DFT results

At the r2SCAN level, interstitial H near the interface of SiO2 on the polar faces of GaN (5.0 Å into the GaN from interface 1, the Ga face, (0001), of GaN against SiO2, bonded to 1 N at charge +1, bonded to 3 Ga at charge -1) (remark: one site in one model; shallow levels aren't counted) shows a charge state with minimum formation energy at the GaN VBM of 1 e and an equilibrium charge state with EF at the conduction band edge of GaN of -1 e.

According to HSE06, H_i at the Si₃N₄/GaN interface for both polarities of GaN (0.0 Å into the amorphous Si3N4 from interface 2, the N face, (000-1), of GaN against Si3N4, bonded to 1 N at charge +1, bonded to 1 N at charge -1) (remark: one site in one model; shallow levels aren't counted; the defect moves or rebonds away from this site; the H stays a proton, with its electrons on the stack's own atoms) has a charge state with minimum formation energy at the GaN VBM of 1 e and an equilibrium charge state with EF at the conduction band edge of GaN of -1 e.

At the HISS level, interstitial H near the interface of pseudomorphic Al0.25Ga0.75N on GaN(0001) (2.7 Å into the GaN from interface 1, the Ga face, (0001), of GaN against Al0.25Ga0.75N, bonded to 1 N at charge +1, bonded to 3 Ga at charge -1) (remark: one site in one model; shallow levels aren't counted; its depth differs with its charge) shows a charge state with minimum formation energy at the GaN VBM of 1 e and an equilibrium charge state with EF at the conduction band edge of GaN of -1 e.

At the TASK level, near-interfacial oxygen vacancy in the Al₂O₃/GaN(0001) system (0.8 Å into the amorphous Al2O3 from interface 1, the Ga face, (0001), of GaN against Al2O3) (remark: one site in one model; shallow levels aren't counted; a lower structure may be missing) shows a charge state with minimum formation energy at the GaN VBM of 2 e and an equilibrium charge state with EF at the conduction band edge of GaN of 0.00 e.